* bare W(110), reaction Hf(NMe2)4 → C8H23HfN4* + H* (by C-H scission; Hf(NMe2)4 = tetrakis(dimethylamido)hafnium) at a full inhibitor layer of 1,3-diisopropylimidazol-2-ylidene (bound by IiPr → C9H15N2* + ½ H2; 1.3 per nm²), 1.48 nm² cell: r2SCAN+rVV10 Bader charge of the reacting W atom at the transition state 0.21 e, Bader charge of the reacting C atom at the transition state 0.17 e, Bader charge of the reacting H atom at the transition state -0.19 e